Simulation summary

When rhombohedral ScLaBiAlO₆ in R3, #146 is calculated with HSEsol (remark: doubtful: it includes the strain energy of another functional's geometry), the ΔE_mix vs. R3 ScBi₂AlO₆ and R3 ScLa₂AlO₆ is 10.72 meV/atom.